Computed values

When tetragonal GaNdSi in I4₁md is calculated with r²SCAN, the formation energy is -0.80 eV/atom.
When monoclinic ScLuO₂Cl₂ in P2/m is calculated with r²SCAN, the formation energy is -3.32 eV/atom.
We ran r²SCAN on RhCuAs in P4/nmm and found that its formation energy is -0.17 eV/atom.
We ran r²SCAN on monoclinic K₃MoO₅H in Cc and found that its formation energy is -2.02 eV/atom.